First-principles data

Crystal & Space group & System & Theory & Remark & Result \\
\hline
LiGaS$_{2}$ & Pna2$_{1}$ & bands: hse06, direction: fastest, kelvin: 300, field: 100, length: 50, height: 0.55 & ensemble Monte Carlo (on r2SCAN's valleys corrected by HSE06, with an input set by hand) & with an input chosen by hand & electron ⟨v⟩ over the first 50 nm travelled at F = 100 kV/cm 0.99 10⁷ cm/s; electron mobility parallel to the electric field (Monte Carlo) 200 cm²/Vs \\
Cd$_{2}$Sn$_{2}$AsP$_{3}$ & C2 & - & ensemble Monte Carlo (on r2SCAN's valleys corrected by HSE06) & - & electron ⟨v⟩ over the first 50 nm travelled at F = 100 kV/cm 5.54 10⁷ cm/s; electron drift velocity at 100 kV/cm 0.65 10⁷ cm/s \\
MgZnSe$_{2}$ & Pmn2$_{1}$ & - & ensemble Monte Carlo (on r2SCAN's valleys corrected by HSE06) & - & electron ⟨v⟩ over the first 50 nm travelled at F = 100 kV/cm 2.57 10⁷ cm/s; electron drift velocity at 100 kV/cm 1.36 10⁷ cm/s \\
SrHg$_{2}$Se$_{2}$S & Cmc2$_{1}$ & - & ensemble Monte Carlo (on r2SCAN's valleys corrected by HSE06) & with imaginary phonons left out, with the atoms held under strain & electron ⟨v⟩ over the first 50 nm travelled at F = 100 kV/cm 1.50 10⁷ cm/s; electron drift velocity at 100 kV/cm 0.76 10⁷ cm/s \\
chalcopyrite MgSnP$_{2}$ & - & bands: hse06, direction: fastest, kelvin: 300, field: 100, length: 50, height: 0.55 & ensemble Monte Carlo (on r2SCAN's valleys corrected by HSE06, with an input set by hand) & with an input chosen by hand & electron ⟨v⟩ over the first 50 nm travelled at F = 100 kV/cm 2.85 10⁷ cm/s; electron mobility parallel to the electric field (Monte Carlo) 1400 cm²/Vs \\
MgZn$_{7}$Se$_{8}$ & F-43m & - & ensemble Monte Carlo (on r2SCAN's valleys corrected by HSE06) & - & electron ⟨v⟩ over the first 50 nm travelled at F = 100 kV/cm 3.19 10⁷ cm/s; electron drift velocity at 100 kV/cm 1.01 10⁷ cm/s \\
chalcopyrite MgGeAs$_{2}$ & - & - & ensemble Monte Carlo (on r2SCAN's valleys corrected by HSE06) & - & electron ⟨v⟩ over the first 50 nm travelled at F = 100 kV/cm 0.84 10⁷ cm/s; electron drift velocity at 100 kV/cm 0.36 10⁷ cm/s \\
YSbSe$_{3}$ & P2$_{1}$/m & bands: r2scan, direction: fastest, kelvin: 300, field: 100, length: 50 & Monte Carlo on r2SCAN's valleys & - & electron ⟨v⟩ over the first 50 nm travelled at F = 100 kV/cm 0.70 10⁷ cm/s; electron mobility parallel to the electric field (Monte Carlo) 84 cm²/Vs \\
SrAl2S4 & R-3m & - & ensemble Monte Carlo (on r2SCAN's valleys corrected by HSE06) & - & electron ⟨v⟩ over the first 50 nm travelled at F = 100 kV/cm 1.18 10⁷ cm/s; electron drift velocity at 100 kV/cm 1.27 10⁷ cm/s \\
PbZrO$_{4}$ & I4$_{1}$/a & - & ensemble Monte Carlo (on r2SCAN's valleys corrected by HSE06) & with imaginary phonons left out & electron ⟨v⟩ over the first 50 nm travelled at F = 100 kV/cm 0.57 10⁷ cm/s; electron drift velocity at 100 kV/cm 0.59 10⁷ cm/s \\
Cu$_{2}$ZnSiSe$_{2}$S$_{2}$ & C2 & bands: hse06, direction: fastest, kelvin: 300, field: 100, length: 50 & ensemble Monte Carlo (on r2SCAN's valleys corrected by HSE06) & - & electron ⟨v⟩ over the first 50 nm travelled at F = 100 kV/cm 2.49 10⁷ cm/s; electron mobility parallel to the electric field (Monte Carlo) 750 cm²/Vs \\
Ga$_{8}$As$_{7}$P & F-43m & - & ensemble Monte Carlo (on r2SCAN's valleys corrected by HSE06) & - & electron ⟨v⟩ over the first 50 nm travelled at F = 100 kV/cm 4.65 10⁷ cm/s; electron drift velocity at 100 kV/cm 0.77 10⁷ cm/s \\
BaCuScSe$_{3}$ & Cmcm & bands: hse06, direction: fastest, kelvin: 300, field: 100, length: 50, mass: 0.4 & ensemble Monte Carlo (on r2SCAN's valleys corrected by HSE06, with an input set by hand) & with an input chosen by hand & electron ⟨v⟩ over the first 50 nm travelled at F = 100 kV/cm 0.54 10⁷ cm/s; electron mobility parallel to the electric field (Monte Carlo) 62 cm²/Vs \\
MgZn4O5 & P3m1 & - & ensemble Monte Carlo (on r2SCAN's valleys corrected by HSE06) & - & electron ⟨v⟩ over the first 50 nm travelled at F = 100 kV/cm 1.28 10⁷ cm/s; electron drift velocity at 100 kV/cm 1.35 10⁷ cm/s \\
Hg$_{3}$BeS$_{4}$ & I-42m & - & ensemble Monte Carlo (on r2SCAN's valleys corrected by HSE06) & - & electron ⟨v⟩ over the first 50 nm travelled at F = 100 kV/cm 2.91 10⁷ cm/s; electron drift velocity at 100 kV/cm 1.36 10⁷ cm/s \\
InSnS$_{3}$ & P-31m & - & ensemble Monte Carlo (on r2SCAN's valleys corrected by HSE06) & with the atoms held under strain & electron ⟨v⟩ over the first 50 nm travelled at F = 100 kV/cm 2.48 10⁷ cm/s; electron drift velocity at 100 kV/cm 1.11 10⁷ cm/s \\